compound  case  theory  remark  result
ZnF₂(110)  ligand transfer F* + AlCl(CH3)2 → Cl* + AlF(CH3)2, which hands Cl to a top Zn atom (originally bonded to 5 F), surface unit cell of 1.65 nm²  r2SCAN+rVV10  the product has a lower form  ZPE correction to the reaction energy (separated reactants → separated products) 0.00 eV
clean W(110)  reaction Hf(MeCp)2Me(OMe) → C14H19HfO* + H* (by C-H scission; Hf(MeCp)2Me(OMe) = methoxo(methyl)bis(methylcyclopentadienyl)hafnium) at a full inhibitor layer of bis(dimethylamino)dimethylsilane (bound by SiMe2(NMe2)2 → SiC4H12N* + C2H6N*; 1.3 per nm²), 1.48 nm² surface unit cell  r2SCAN+rVV10  not checked against measurements; the inhibitors move aside, over an unknown barrier  ETS relative to the separated reactants 0.53 eV; transition-state energy relative to the adsorbed state 1.32 eV; transition-state destabilization by the inhibitor (positive if raised), inhibited minus uninhibited surface at their respective best sites 3.47 eV; reaction energy to the adsorbed products, relative to the separated reactants -0.57 eV
lone cesium atom on a free-standing one-layer 1H-MoSe₂ membrane with one missing Se atom in the top face  deposited from above, final relaxed position, 80 atoms in the periodic sheet  r2SCAN+rVV10  -  HOMO level, with the atom-side vacuum level as zero -4.22 eV; ε_LUMO relative to E_vac on the atom's side -3.58 eV
gas-phase electron-impact dissociative ionization e + SbF₅ → SbF₄⁺ + F + 2e  -  r2SCAN-D4//ωB97X-D3(BJ)  not checked against measurements  thermochemical threshold Eth(0 K) 14.18 eV
hydrogen at an interstitial site near the interface of nitrided SiO₂ with the polar basal faces of 4H-SiC  1.2 Å into the amorphous SiO2 from interface 2, the C face, (000-1), of 4H-SiC against nitrided SiO2, bonded to 1 N at charge +1, bonded to 1 O at charge -1  HSE06 hybrid DFT  one site in one model; the H stays a proton, with its electrons on the stack's own atoms  net spin moment, q = 0 1 μB; nearest-neighbour distance of the H atom (H–O), q = 0 0.965 angstrom; Q(H) from IAO analysis, charge state 0 0.40 e; largest Hirshfeld atomic magnetic moment, on C, in charge state 0 0.59 μB
OH-terminated amorphous SiO₂ (4.1 OH nm⁻²)  tetrakis(ethylmethylamido)hafnium adsorbed on a full inhibitor layer of butylphosphonic acid (bound by BuPO3H2 + OH* → PC4H10O3* + H2O; 3.4 per nm²), less one molecule per cell,, cell footprint 1.45 nm², gas pressure set to 10 Pa  transition-state theory on HSE06-D3(BJ)//r2SCAN+rVV10  not checked against measurements; one patch of a glass that a learned potential made; the slab has a lower form; with estimated vibrations  lg θeq for molecular adsorption at 250 °C, with no reactions considered -6.5
Si(111), with one H on each top Si atom  etch step (*Si)Si(OH)3 + HF(g) → *SiH + SiF(OH)3(g) (HF breaking the last Si-Si back bond; once the site has reacted with 2 H2O), 1.15 nm² cell  r2SCAN+rVV10  this method missed its lab check on barriers  intrinsic barrier from the adsorbed state 1.58 eV; transition state energy with respect to the separated reactants 1.03 eV; reverse barrier height referenced to the adsorbed products 3.28 eV
ligand exchange [Mg(H₂O)₆]²⁺ + C₂H₄NO₂⁻ ⇄ [Mg(C₂H₄NO₂)(H₂O)₄]⁺ + 2 H₂O in aqueous medium  ligand, in any protonation state: glycinate  LC-ωPBE-D3(BJ)/SMD//B3LYP-D4 with no outer waters  the same calculation in ωB97M-V/SMD missed its lab check; the method's mean absolute error on like measurements is 8.8 log units  lg K for complex formation at 25 °C 9.9
MoO₂Cl₂(a) → MoOCl₂(a) + O(a) on the Mo(321) surface with a preadsorbed hydrogen density of 10.8 atoms/nm²  1.11 nm² surface supercell  harmonic transition-state theory on RPBE//rev-vdW-DF2  the layer rearranges into a higher form than its reference, and a lower one may exist; may be too fast, as any rise to the separated fragments isn't counted  log10 of the reactive uptake coefficient at 300 °C, excluding site blocking by the layer 0.0
Fe + Os system (two neutral atoms in free space)  zero of energy at infinitely separated atoms, lowest electronic state obtained  scalar-relativistic CCSD(T)  not checked against measurements  E_int at R = 0.3 Å 10791.6 eV; E_int at R = 0.35 Å 7143.0 eV
ZB gallium monoarsenide  (As_{Ga} + Be_{Ga}) complex, charge -1, Cs symmetry, local vibrational mode: the 3rd highest of 3  r2SCAN meta-GGA  less sure, as it changed much in a smaller cell  harmonic vibrational frequency 469 1/cm
aqueous cleavage of the Si-As bond of Si(OH)3-AsH2 (a cluster model of arsenic-doped silicon) by HF  3 additional explicit water molecules, 1 M etchant, associative mechanism  ωB97M-V/SMD//B3LYP-D4  this method missed its lab check  electronic complexation energy (reactant complex minus separated reactants) -31.0 kJ/mol; electronic energy of the first transition state (Si-F bond formation) relative to the separated reactants -3.0 kJ/mol; electronic energy of formation of the first intermediate (adduct) from the isolated reactants -32.9 kJ/mol; electronic energy ΔE of the second TS (rupture of the Si–As bond) measured from the separated reactants -10.2 kJ/mol; electronic energy ΔE of intermediate 2 (after bond scission, with a new group bound to the centre) referenced to the free reactants -21.3 kJ/mol; ΔE‡ of TS3 for 2 H transfers, measured from the separated reactants -18.4 kJ/mol
amorphous HfO2  reaction Hf-O + H2 → Hf-H + H-O of one molecule with one Hf-O bond, at one 2.2 Å bond picked as typical, with the attacked Hf bonded to 8 O, and the leaving O to 3 Hf at angles of 103° and 144° to the bond  PBE0-D3(BJ) on r2SCAN+rVV10 geometries  a learned potential made the glass; the attacked bond doesn't fully break; a higher saddle may lie on the way  calculated Γ-point band gap of the cell at the transition state 5.85 eV
amorphous MoO3 with 4.1 OH per nm² (a model of molybdenum's native oxide), carrying the product of Mo(CO)6 → Mo(CO)5* + CO  H2 adsorbed, 1.46 nm² cell  optB88-vdW//r2SCAN+rVV10  not checked against measurements; one patch of a glass that a learned potential made; the precursor's own reaction is doubtful  molecular adsorption energy, E(surface + molecule) − E(surface) − E(molecule) -0.15 eV
clean NiSi(010) (Pnma setting, b the shortest axis)  I atom (bonded to 2 Ni of the surface) of reacted SiH2I2 (split into SiH2 (on Ni and Si), I (on Ni) and I (on Si)), surface coverage 0.89 nm⁻²  RPBE ΔSCF on r2SCAN+rVV10 geometries  not checked against measurements; the thin slab distorts; the surface is metastable, as it has a lower form; other products may be lower  I 3d5/2 core-level shift (CLS) from I bound to Si in gas-phase SiH₂I₂ after conversion to the vacuum scale by adding the adsorbate-free surface's work function -2.72 eV
gas-phase protolysis RhCp(CO)2 + N2H4 → Rh(NH2NH)(CO)2 + CpH  -  r2SCAN-D4//ωB97X-D3(BJ)  the same calculation in ωB97M-V missed its lab check on activation energies  ΔH‡(298 K) relative to separated reactants on the singlet surface 95.7 kJ/mol